Within r2SCAN, YCo3B2 [#191] is found to have a spectral reflectance R(λ) at 450 nm of 47 %, a spectral reflectance R(λ) at 550 nm of 52 %, a spectral reflectance R(λ) at 633 nm of 55 % and a spectral reflectance R(λ) at 650 nm of 56 %.
AgAu6Bi [#123] was studied in r2SCAN, where its D(E_F) equals 0.30 per eV per atom.